| Formula | Space group | Case | Functional | Calculated energy of the lowest unoccupied state relative to the highest occupied state [eV] |
|---|---|---|---|---|
| ordered Pb₃SnSe₁.₅Te₂.₅ | Amm2 | neutral Te monovacancy (site 4 of 4), 32-site supercell | HSEsol | 0.000 |